First-principles data

Calculations on HfZrBr8 (P2) with PBE+D3(BJ) yield a mass per unit volume of 4.689 g cm⁻³, an average nearest-neighbour interatomic distance of 2.544 Å, an a of 6.521 Å, a b-axis length of 7.796 Å, a lattice parameter c of 6.676 Å and a β (conventional cell) of 108.5 °. With DFT-PBEsol, we obtain for Cu2BrCl (P-4m2) a mass per unit volume of 4.998 g cm⁻³, an average nearest-neighbour interatomic distance of 2.325 Å, a mean interatomic distance between chlorine and its 4 nearest neighbouring atoms of 2.293 Å and a mean interatomic distance between bromine and its 4 nearest neighbouring atoms of 2.423 Å. Calculations on Ge2Sb2Te5 (GST) (Cm) with DFT-PBEsol yield a mass per unit volume of 6.380 g cm⁻³, an average nearest-neighbour interatomic distance of 2.844 Å, an a of 13.32 Å, a b-axis length of 5.996 Å, a lattice parameter c of 9.413 Å and a β (conventional cell) of 134.7 °. Experimentally, Ge2Sb2Te5 (phase not stated) has a density of 6.15 g/cm³ (approximate). Calculations on SnPbSi2CGe3 (Pm) with DFT (r2SCAN) yield a mass per unit volume of 5.724 g cm⁻³, an average nearest-neighbour interatomic distance of 2.240 Å, an a of 6.891 Å, a b-axis length of 3.933 Å, a lattice parameter c of 6.943 Å and a β (conventional cell) of 109.4 °. Calculations on Ge2Sb2SeS4 (Cm) with DFT (LDA) yield a mass per unit volume of 4.901 g cm⁻³, an average nearest-neighbour interatomic distance of 2.576 Å, an a of 12.18 Å, a b-axis length of 5.421 Å, a lattice parameter c of 8.561 Å and a β (conventional cell) of 134.4 °. With DFT-PBE, we obtain for Mg2SnSiN4 (Pm) a mass per unit volume of 4.132 g cm⁻³, an average nearest-neighbour interatomic distance of 1.888 Å, a mean nearest-neighbour (NN) separation for silicon of 1.665 Å and a mean nearest-neighbour (NN) separation for tin of 1.996 Å. With DFT (r2SCAN), we obtain for Ti2ZrTaGe4Si4 (C222) a mass per unit volume of 6.834 g cm⁻³, an average nearest-neighbour interatomic distance of 2.595 Å, an a of 8.572 Å, a b-axis length of 8.760 Å, a lattice parameter c of 4.988 Å and a mean interatomic distance between tantalum and its 10 nearest neighbouring atoms of 2.753 Å. Calculations on InB2N3 (Cmc21) with DFT-PBEsol yield a mass per unit volume of 6.071 g cm⁻³, an average nearest-neighbour interatomic distance of 1.685 Å, an a of 8.689 Å, a b-axis length of 4.955 Å, a lattice parameter c of 4.535 Å and a mean interatomic distance between indium and its 4 nearest neighbouring atoms of 2.141 Å. Calculations on Se2S (C2) with PBE+D3(BJ) yield a mass per unit volume of 4.468 g cm⁻³, an average nearest-neighbour interatomic distance of 2.274 Å, an a of 6.857 Å, a lattice parameter c of 4.909 Å, a β (conventional cell) of 91.14 ° and a mean interatomic distance between selenium and its 2 nearest neighbouring atoms of 2.355 Å. With DFT-PBEsol, we obtain for SnSi5C2 (P-42m) a mass per unit volume of 3.765 g cm⁻³, an average nearest-neighbour interatomic distance of 2.090 Å, an a of 4.409 Å, a lattice parameter c of 6.423 Å, a mean interatomic distance between tin and its 4 nearest neighbouring atoms of 2.869 Å and a mean interatomic distance between carbon and its 4 nearest neighbouring atoms of 1.886 Å. With DFT-PBE, we obtain for GeCSi6 (Cm) a mass per unit volume of 2.895 g cm⁻³, an average nearest-neighbour interatomic distance of 2.155 Å, an a of 12.29 Å, a b-axis length of 3.722 Å, a lattice parameter c of 6.449 Å and a β (conventional cell) of 100.0 °. Calculations on Cu6In3Al2GaO12 (P-31m) with DFT-PBE yield a mass per unit volume of 5.795 g cm⁻³, an average nearest-neighbour interatomic distance of 1.923 Å, an a of 5.434 Å, a lattice parameter c of 11.67 Å, a mean interatomic distance between gallium and its 6 nearest neighbouring atoms of 2.089 Å and a mean interatomic distance between aluminum and its 6 nearest neighbouring atoms of 2.007 Å. With DFT (r2SCAN), we obtain for Ru8Ge2BP (I4mm) a mass per unit volume of 10.09 g cm⁻³, an average nearest-neighbour interatomic distance of 2.281 Å, an a of 5.300 Å, a lattice parameter c of 11.66 Å, a mean interatomic distance between phosphorus and its 5 nearest neighbouring atoms of 2.341 Å and a mean interatomic distance between boron and its 5 nearest neighbouring atoms of 2.279 Å. Calculations on Y2Sc2AlIn3N8 (P2) with DFT-PBE yield a mass per unit volume of 6.166 g cm⁻³, an average nearest-neighbour interatomic distance of 2.231 Å, an a of 5.662 Å, a b-axis length of 6.639 Å, a lattice parameter c of 5.682 Å and a β (conventional cell) of 108.7 °. With DFT-PBE, we obtain for Sr2LaIn (Fm-3m) a mass per unit volume of 4.655 g cm⁻³, an average nearest-neighbour interatomic distance of 3.676 Å, an a of 8.490 Å, a mean interatomic distance between strontium and its 8 nearest neighbouring atoms of 3.676 Å and a mean interatomic distance between lanthanum and its 8 nearest neighbouring atoms of 3.676 Å. Calculations on CuAg2TaS2Te2 (Cmm2) with DFT-PBE yield a mass per unit volume of 5.695 g cm⁻³, an average nearest-neighbour interatomic distance of 2.459 Å, an a of 8.476 Å, a b-axis length of 9.169 Å, a lattice parameter c of 5.850 Å and a mean interatomic distance between copper and its 6 nearest neighbouring atoms of 2.623 Å. With DFT-PBEsol, we obtain for Ge3N4 (germanium nitride) (I-43d) a mass per unit volume of 5.755 g cm⁻³, an average nearest-neighbour interatomic distance of 1.849 Å, an a of 6.812 Å and a mean interatomic distance between germanium and its 4 nearest neighbouring atoms of 1.849 Å. When Ge3N4 (rhombohedral, R-3) is measured, the density is 5.25 g/cm³ (pycnometry). Calculations on B2PN (P-4m2) with DFT-PBEsol yield a mass per unit volume of 3.212 g cm⁻³, an average nearest-neighbour interatomic distance of 1.728 Å, a mean interatomic distance between nitrogen and its 4 nearest neighbouring atoms of 1.674 Å and a mean interatomic distance between phosphorus and its 4 nearest neighbouring atoms of 1.888 Å. Calculations on TaNbO3Se (P31m) with PBE+D3(BJ) yield a mass per unit volume of 7.797 g cm⁻³, an average nearest-neighbour interatomic distance of 2.151 Å, an a of 5.302 Å, a lattice parameter c of 10.52 Å, a mean interatomic distance between tantalum and its 3 nearest neighbouring atoms of 2.047 Å and a mean interatomic distance between niobium and its 3 nearest neighbouring atoms of 2.134 Å. Calculations on MgInAl10 (C2/m) with DFT-PBE yield a mass per unit volume of 3.178 g cm⁻³, an average nearest-neighbour interatomic distance of 2.851 Å, an a of 10.27 Å, a b-axis length of 5.885 Å, a lattice parameter c of 8.708 Å and a β (conventional cell) of 125.7 °. With DFT-PBE, we obtain for In4Sb3As (I-42m) a mass per unit volume of 6.889 g cm⁻³, an average nearest-neighbour interatomic distance of 2.950 Å, an a of 8.235 Å, a lattice parameter c of 6.394 Å, a mean interatomic distance between antimony and its 6 nearest neighbouring atoms of 3.113 Å and a mean interatomic distance between arsenic and its 6 nearest neighbouring atoms of 2.983 Å. With DFT-PBE, we obtain for Ga4PN3 (P-43m) a mass per unit volume of 5.281 g cm⁻³, an average nearest-neighbour interatomic distance of 2.057 Å, a mean interatomic distance between nitrogen and its 4 nearest neighbouring atoms of 2.032 Å and a mean interatomic distance between phosphorus and its 4 nearest neighbouring atoms of 2.237 Å. Calculations on InGa2AlSb2As2 (Cm) with DFT (r2SCAN) yield a mass per unit volume of 5.140 g cm⁻³, an average nearest-neighbour interatomic distance of 2.535 Å, an a of 14.10 Å, a b-axis length of 4.260 Å, a lattice parameter c of 7.364 Å and a β (conventional cell) of 99.85 °. With PBE+D3(BJ), we obtain for In3GaSe2S2 (P3m1) a mass per unit volume of 4.992 g cm⁻³, an average nearest-neighbour interatomic distance of 2.553 Å, an a of 3.875 Å, a lattice parameter c of 16.28 Å, a mean interatomic distance between indium and its 4 nearest neighbouring atoms of 2.624 Å and a mean interatomic distance between gallium and its 4 nearest neighbouring atoms of 2.485 Å.